Calculated properties

Crystal & Symmetry & Method & Bulk modulus B0 [GPa] \\
\hline
Cr₂NiRh & P4/mmm, #123 & r2SCAN meta-GGA & 170 \\
Ag₄Au₄Sn & I4/mmm, #139 & r2SCAN meta-GGA & 116 \\
LaGa₂Sb & P4/mmm, #123 & r2SCAN meta-GGA & 59 \\
MnPt₅As & P4/mmm, #123 & r2SCAN meta-GGA & 210 \\